OFR2 predicts that HfFe5 (F-43m) has a net magnetic moment μ of 1.84 μB/atom.
rVV10 gives VHf2S2Se4 (C2) a net magnetic moment μ of 0.12 μB/atom.
GGA-PBEsol predicts that trigonal CsNaMoCl6 (P312, trigonal) (+2.4% biaxial strain in the (0001) plane, other dimensions held) has a net magnetic moment μ of 0.22 μB/atom.
As measured, unstrained CoFe (Pm-3m) has a saturation moment per atom of 2.4 μB (nearly complete atomic order). HSE predicts that B2 CoFe (Pm-3m, cubic) (+2.4% biaxial strain in the (110) plane, other dimensions held) has a net magnetic moment μ of 2.50 μB/atom.
HSE predicts that VNbO4 (Cmm2) has a net magnetic moment μ of 0.33 μB/atom.
GGA-PBEsol gives cubic Cr3Al (Fm-3m, cubic) (remark: doubtful) a net magnetic moment μ of 0.70 μB/atom.
GGA-PBEsol gives monoclinic AgMnAlTe3 (Cm, monoclinic) (remark: not the ground state) a net magnetic moment μ of 0.83 μB/atom.
PBEsol+SOC predicts that tetragonal Fe3SnAl2 (P4/mmm, tetragonal) (on the lattice of Fe3GaAl2) has a net magnetic moment μ of 0.18 μB/atom.
GGA-PBEsol gives hexagonal TiNiGe (P-6m2, hexagonal) (on the lattice of TiIrGe) (remark: doubtful) a net magnetic moment μ of 0.00 μB/atom.
PBEsol+U gives Sr2K2NiO2S2 (I4/mmm) a net magnetic moment μ of 0.22 μB/atom.
r2SCAN+SOC gives BaIr (R-3m) (at 6 GPa) (remark: doubtful) a net magnetic moment μ of 0.00 μB/atom.
Experimentally, Co2FeAl (Fm-3m) has a saturation moment per atom of 1.24 μB (Heusler). r2SCAN+rVV10 gives Co2FeAl (Fm-3m) a net magnetic moment μ of 1.25 μB/atom.